{"formula": "In4Ga3As7", "sg": "P1", "xc": "r2SCAN", "calculated max. energy gap near EF [eV]": 0.264, "calculated HOMO-LUMO gap [eV]": 0.264}